Simulation summary

[r2SCAN] Cu solute at the (10-11)[1-210] STGB in hcp Ru, substitutional at Ru site, 2.53 solute atoms/nm²: minimum Cu-Ru distance = 2.53 Å, Bader charge of the Cu solute = 0.03 e, normal expansion relative to the clean grain boundary = -0.04 Å